First-principles data

cubic Cu3TiSe4 in P-43m, No. 215 / DFT-r2SCAN / phonon-limited resistivity at 300 K along the most conductive direction (r2SCAN) 147.50 μΩ-cm / resistivity anisotropy ρ_max/ρ_min (r2SCAN) 1.00 / ρph(77 K) from Ziman's formula with r2SCAN 25.62 μΩ-cm / phonon-limited (1/ρ)(dρ/dT) at T = 300 K from r2SCAN 0.360 % per K / r2SCAN Drude scattering time τ at 300 K 6.9 fs / ħω_p (r²SCAN) 2.19 eV